Computed values

formula  symmetry  case  functional  remark  result
In_As near the HfO2/InAs(001) interface with In termination of the InAs  -  1.1 Å into the InAs from interface 2, the lower cation-terminated (001) face of InAs against HfO2, at a site bonded to 4 In  HSE06  one site in one model  total spin moment in charge state +4 0.00 μ_B; minimum bond length at the In atom (In–O bond), charge state +4 2.149 Å; intrinsic atomic orbital (IAO) partial charge of In in charge state +4 0.70 e
beta-gallium oxide  -  complex formed by a vacant Ga site and a F-for-O substitution, 4 O around the Ga site (mean 1.84 Å) and 3 Ga around the O site (mean 1.91 Å), M = 3 μ_B for charge +1, 2 μ_B for charge 0, charge +1 in its metastable form  DD-r2SCAN  from an extrapolated curve; such barriers missed their lab check, and real ones can be far lower  E_b,n (classical, CC diagram, q = +1 before capture) 1.20 eV
the aqueous cleavage of the Si-O bond of SiF3-OSiH3 (a cluster model of SiO2) by HF  -  no further explicit waters, etchant at 1 mol/L, associative path  LC-ωPBE-D3(BJ)/SMD//B3LYP-D4  this method missed its lab check  maximum Gibbs energy rise from the reactants or any minimum to a later transition state at 25 °C 102.2 kJ mol⁻¹; log10(k_Eyring/s⁻¹) per bond at 25 °C with 1 mol/L etchant -5.1
titanium nitride (TiN)  Fm-3m  substrate-free layer, 1.06 nm thick, parallel to the (100) plane, 5 atomic layers thick, top surface covered by an ordered hydrogen overlayer at 5.6 atoms nm⁻²  r2SCAN  the adsorbed layer is unstable against desorbing as molecules  density of states at the Fermi energy per conductor atom 0.392 states/(eV atom)
clean AlAs(001)-c(4×4)β surface  -  reaction AsH2C(CH3)3(g) → AsHC(CH3)3* + H* (dissociative adsorption) at the two atoms of one dimer (bare As and bare As), site: central dimer of a block, cell area: 1.28 nm²  r2SCAN+rVV10  other bonds change too  length of the newly formed As-As bond in the product 2.53 Å; H-As bond length of the newly formed bond in the product 1.51 Å
polar o-phase (Pca21) ZrO2 containing uncompensated O vacancies at a site concentration of 3.12%  -  (111)-oriented film under -2% in-plane biaxial strain, Zr32O62 cell, homogeneous polarization reversal in which the polar layers become spacers and the spacers become polar  LDA  the same calculation in r2SCAN+rVV10 missed its lab check; real films switch at far lower fields  intrinsic switching field from the maximum slope of the energy path, forward 10.1 MV/cm; theoretical intrinsic coercivity from the steepest slope of the polarization-reversal path, backward 9.7 MV/cm
a free-standing (111) film of 6 cation layers cut from polar orthorhombic (Pca21) Hf0.5Zr0.5O2  -  polar axis c, Hf and Zr in alternate planes, with 1 × (OH⁻ added on the positive face and H⁺ added on the negative face), doped with 1 La for Hf and 1 interstitial H per 45 Å² cell, dopants in the outermost cation layer at the polarization's positive face  LDA on r2SCAN+rVV10 geometries  not checked against measurements  dopant formation energy with H2O and hexagonal La2O3 as sources and monoclinic HfO2 as sink -2.504 eV per La
hydroxylated α-Al2O3(1-102), with 4.1 terminal OH and 4.1 bridging OH per nm²  -  surface Al atom (bonded to 5 O, and to C of the adsorbate; 1.4 Å below the adsorbate-free surface's top heavy atom) beside reacted AlMe3 (split into C2H6Al (on Al and O) and CH3 (on Al)), coverage 0.82 per nm²  r2SCAN+rVV10  other products may be lower  smallest bonded Al–O distance 1.91 Å; largest bonded Al–O distance 2.19 Å; distance from surface Al to the bonded C atom of the adsorbate 1.99 Å
Si0.5Ge0.5(001)-(2×1) at the Si in-plane lattice parameter (ε = −2.0%), otherwise clean  -  reaction BCl* → B* + Cl* (decomposition of an adsorbed fragment; the group's Cl moves to a surface Ge atom that is bonded to its site) bridging neighbouring atoms of two dimers in one row (Si and Si), surface cell area 2.36 nm²  r2SCAN+rVV10  not checked against measurements; a state with two lone dangling bonds may have a lower, spin-polarized form; one random arrangement of the alloy; the reference surface relaxed to a lower form  reaction energy (negative = exothermic) 0.41 eV
interstitial In near the interface of amorphous Al2O3 on amorphous InGa3Zn2O8  -  5.7 Å into the amorphous InGa3Zn2O8 from interface 2, bonded to 6 O at charge +3, bonded to 1 In + 3 O at charge +1  HSE06  one site in one model; one charge is only metastable; the glass itself may hold the carrier; not converged with the cell's size; this method missed its lab check; includes rebonding  charge transition level above the a-InGa3Zn2O8 VBM for +2 → +3, at the fixed geometry of the initial charge state 1.78 eV; reorganisation energy released in charge state +3 after vertical charge transition from +2 1.82 eV; configuration-coordinate difference ΔQ between the +3 and +2 charge states 21.6 amu^½ Å
Pca2₁ Hf0.5Zr0.5O2 with 6.25% Tb on cation sites, compensated by vacancies on 1.56% of O sites  -  fully relaxed, one Hf15Zr15Tb2O63 SQS, uniform switching through the tetragonal P4_2/nmc structure  LDA  the same calculation in r2SCAN+rVV10 missed its lab check; real films switch at far lower fields  intrinsic switching field from the maximum slope of the energy path, forward 9.6 MV/cm; theoretical intrinsic coercivity from the steepest slope of the polarization-reversal path, backward 7.5 MV/cm
a-InGaZnO (In:Ga:Zn = 2:1:3)  -  Zn atom (bonded to 4 O at 1.93 to 2.01 Å), non-defective cell, melt-quench realization 7  HSE06 on r2SCAN geometries  such values missed their lab check; a learned potential made the glass  nuclear quadrupole coupling constant C_Q of ⁶⁷Zn -17.7 MHz
c-boron nitride  -  complex formed by a Mg-for-B substitution and a C-for-N substitution, charge +1, spin 1/2, about C1 symmetry, nucleus: C with 3 B at 1.52 to 1.61 Å, 1 N at 1.56 Å and 1 Mg at 1.92 Å, part of the defect, 3.23 Å from the atom with the most spin  HSE06  probably depends on the cell's size  principal ¹³C hyperfine coupling constant of smallest magnitude -2.73 MHz; ¹³C hyperfine principal value A_2 (intermediate in magnitude) -3.21 MHz; ¹³C hyperfine tensor eigenvalue with the largest absolute value 4.58 MHz; core contribution to A_iso(¹³C) -2.86 MHz
zirconium silicate (ZrSiO4)  I4_1/amd  complex formed by H at an interstitial site and a vacant O site, charge -2, spin 1/2, about C1 symmetry, nucleus: Si with 3 O at 1.70 to 1.72 Å, 2.75 Å from the atom with the most spin  DD-PBE0 on HSE06 geometries  -  site spin magnetisation (Voronoi-cell integration) 0.056 electrons
the reaction Ir(CH2CHCH2)(CO)3* → Ir(CH2CHCH)(CO)3* + H* on Ir(211) precovered with 2.2 CH2CHCH2 per nm²  -  1.82 nm² cell  r2SCAN+rVV10//rev-vdW-DF2  the same calculation in rev-vdW-DF2 missed its lab check on clean surfaces' barriers; it binds differently on the clean surface  E_TS(covered) − E_TS(clean), both relative to the gas phase 0.33 eV
ZnSnO3 with an amorphous structure  -  reaction Zn-O + H2O → Zn-OH + H-O of one molecule with one Zn-O bond, single typical site, bond length 2.06 Å, first shell of target Zn: 5 O, of leaving O: 2 Sn and 2 Zn, angles to the bond at O: 104°, 109°, 110°  PBE0-D3(BJ) on r2SCAN+rVV10 geometries  not checked against measurements; a learned potential made the glass; other bonds change too; the search is unsure in glasses with a metal; the energy may include a settling of the glass  relative energy ΔE of the reactant complex (free gas + empty glass = 0) 0.99 eV
otherwise H-covered Ge(111)  -  reaction CH3* + H* → CH4(g) (recombinative desorption) at two neighbouring top atoms (Ge-CH3 and Sn-H), 1.25 nm² cell  r2SCAN+rVV10  this method missed its lab check on barriers  activation energy E_a 2.28 eV; activation energy of the reverse reaction starting from the adsorbed products 1.57 eV
tetragonal strontium titanate  I4/mcm  Os-for-Ti substitution, spin-1 center in the +2 charge state, symmetry close to C1  PBEsol on HSE06 geometries  some of the distortion may be the host's own  net unpaired spin on all oxygen atoms combined 0.80 electrons; net unpaired spin on all osmium atoms combined 1.04 electrons; net unpaired spin on all strontium atoms combined 0.03 electrons; net unpaired spin on all titanium atoms combined 0.13 electrons
(110) facet of CuCl  -  reaction Cu* + SMe2(g) → Cu(SMe2)* at a top Cu atom (originally bonded to 3 Cl), surface unit cell of 1.60 nm²  HSE06-D3(BJ)//r2SCAN+rVV10  not checked against measurements; the whole slab distorted, so it may not be the real surface  ligand uptake energy (negative = exothermic) -1.02 eV
cristobalite-like GeSe2  I-42d  Te on Se's site  HSE06  -  closest tellurium–germanium distance, charge state +1 2.62 Å; displacement of Te from the lattice site in charge state +1 0.35 Å; closest tellurium–germanium distance, charge state 0 2.55 Å; displacement of Te from the lattice site in charge state 0 0.19 Å; closest tellurium–germanium distance, charge state -2 2.55 Å; displacement of Te from the lattice site in charge state -2 0.60 Å
orthorhombic Sb2Se3  Pnma  interstitial C, in the growth that favours it most, with chemical potentials relative to the elements of 0 eV for C  r2SCAN+rVV10 with HSE06 band edges  a lower state may be missing; not checked against measurements  formation energy E_f of the defect with charge +4 for a Fermi level at the top of the valence band 1.23 eV; formation energy E_f of the defect with charge +3 for a Fermi level at the top of the valence band 1.84 eV; formation energy E_f of the defect with charge +2 for a Fermi level at the top of the valence band 2.01 eV; formation energy E_f of the defect with charge +1 for a Fermi level at the top of the valence band 3.04 eV; formation energy E_f of the defect with charge 0 for a Fermi level at the top of the valence band 3.79 eV; formation energy E_f of the defect with charge -1 for a Fermi level at the top of the valence band 4.26 eV
rutile germanium dioxide  -  Fe-for-Ge substitution, ground-state structure at each charge state q  r2SCAN  the supercell may bias an open shell's anisotropy; not checked against measurements  biaxial strain coefficient of the formation energy ((001) plane, tensile strain positive) in charge state +1, Fermi energy at the valence-band maximum -2 meV/%; strain coefficient of the formation energy for uniaxial stress along [100], tension positive, charge state q = +1, E_F = VBM -1 meV/%
amorphous Si2N2O  -  reaction Si-N + H2S → Si-SH + H-N of one molecule with one Si-N bond, at one 1.87 Å bond picked for a low transition state and for a low product, with the attacked Si bonded to 1 O and 3 N, and the leaving N to 3 Si at angles of 89° and 153° to the bond  r2SCAN+rVV10  not checked against measurements; a learned potential made the glass  relative energy ΔE of the reactant complex (free gas + empty glass = 0) 0.37 eV
Y2Si2O7 with an amorphous structure  -  reaction Si-O + HF → Si-F + H-O of one molecule with one Si-O bond, at one typical 1.67 Å bond of the attacked SiO4 unit, leaving O shared by 2 Si with a bond angle of 123°, product-state values  r2SCAN+rVV10  a learned potential made the glass; other bonds change too  Si(attacked)–O(leaving) distance 3.18 Å; separation between the Si under attack and the incoming molecule's F 1.65 Å; distance between the F of the molecule and the transferred H 3.35 Å; interatomic distance between the departing O and the migrating H 0.98 Å